DFT results

non-crystalline SiO₂ with Si-CH₃ groups at 4.1 per nm², recoil ejection of Si from the surface, Si atom 5.60 Å below the topmost atom, with 4 Si-O bonds to the surface, 28.22 eV recoil along the outward surface normal, 1.45 nm² cell, 0 K, single trajectory
functional: r²SCAN molecular dynamics
remark: a learned potential made the glass
m(Si) within the atomic spheres at t = 3.97 fs: 0.00 μB
m(Si) within the atomic spheres at t = 8.38 fs: 0.18 μB
m(Si) within the atomic spheres at t = 12.32 fs: 0.27 μB
m(Si) within the atomic spheres at t = 17.44 fs: 0.05 μB
m(Si) within the atomic spheres at t = 23.29 fs: 0.01 μB
m(Si) within the atomic spheres at t = 30.13 fs: 0.00 μB